1. Ag2 S2 Se2 Sn1 Sr1 (#5): r²SCAN+rVV10 RMS atomic displacement (Sn, a axis, 298 K) 0.107 Å, root-mean-square displacement of tin atoms along b at 298 K 0.114 Å, rms thermal displacement of Sn atoms parallel to c at 298 K 0.103 Å, RMS atomic displacement (Se, a axis, 298 K) 0.120 Å, root-mean-square displacement of selenium atoms along b at 298 K 0.120 Å, rms thermal displacement of Se atoms parallel to c at 298 K 0.115 Å
2. Mg2ScWO6 (P1): r²SCAN+U RMS atomic displacement (Mg, a axis, 298 K) 0.071 Å, root-mean-square displacement of magnesium atoms along b at 298 K 0.071 Å, rms thermal displacement of Mg atoms parallel to c at 298 K 0.075 Å, RMS atomic displacement (Sc, a axis, 298 K) 0.062 Å, root-mean-square displacement of scandium atoms along b at 298 K 0.063 Å, rms thermal displacement of Sc atoms parallel to c at 298 K 0.064 Å